YSc2In2N5 (No. 8) (ε_biax = +1% in the (001) plane) was studied in DFT (PBEsol), where its calculated bandgap equals 1.2 eV.
Within DFT-LDA, Mg2Cu3Ag (No. 166) is found to have a calculated bandgap of 0.0 eV.
Within DFT-LDA, Cu6InSn (P4/mmm) is found to have a calculated bandgap of 0.0 eV.
Zn2SSe (No. 156) was studied in HSE06@PBE, where its calculated bandgap equals 2.4 eV.